First-principles data

* FeNi4Pt4 (I4/mmm): GGA-PBEsol average DOS within approximately ±0.2 eV of the Fermi level 0.928 states/eV per atom, spin polarization near the Fermi level -30.23 %, max. atomic spin moment m_s 3.008 μ_B
* Au4Mg3Mn (I4/mmm), +2.25% biaxial (001) strain at constant perpendicular cell length: MS-PBEl average DOS within approximately ±0.2 eV of the Fermi level 0.323 states/eV per atom, spin polarization near the Fermi level -12.07 %, max. atomic spin moment m_s 4.169 μ_B